First-principles data

r2SCAN on HSE06 geometries run on rutile SnO2 in P42/mnm, Ca on Sn's site, charge +1, spin 3/2, about Cs symmetry, nucleus: Sn with 6 O at 1.97 to 2.14 Å, 2.14 Å from the atom with the most spin (remark: the ground state is unsure; the isotropic part lacks core polarization) finished: isotropic ¹¹⁹Sn hyperfine coupling a = 43.3 MHz, axial ¹¹⁹Sn hyperfine coupling b (A∥ = a + 2b) = 1.72 MHz